{"formula": "hexagonal Sc₂ZrAl₆", "sg": "P6/mmm", "xc": "r2SCAN", "mean interband ε2 from 800 to 2500 nm": 28}
{"formula": "monoclinic Mg₂Ni₂Al₃", "sg": "C2/m", "xc": "r2SCAN", "mean interband ε2 from 800 to 2500 nm": 28}
{"formula": "tetragonal Ca₃InGa₂", "sg": "P4/mmm", "xc": "r2SCAN", "mean interband ε2 from 800 to 2500 nm": 15}
{"formula": "orthorhombic LaIrIn", "sg": "Pnma", "xc": "r2SCAN", "mean interband ε2 from 800 to 2500 nm": 33}
{"formula": "tetragonal NbPd₁₄In", "sg": "P4/mmm", "xc": "r2SCAN", "mean interband ε2 from 800 to 2500 nm": 55}
{"formula": "Ca2Pt3", "sg": "Cmce", "xc": "r2SCAN", "mean interband ε2 from 800 to 2500 nm": 25}
{"formula": "Mg3Ni7As4", "sg": "C2/m", "xc": "r2SCAN", "mean interband ε2 from 800 to 2500 nm": 36}
{"formula": "tetragonal YPd₂Ag", "sg": "P4/mmm", "xc": "r2SCAN", "mean interband ε2 from 800 to 2500 nm": 32}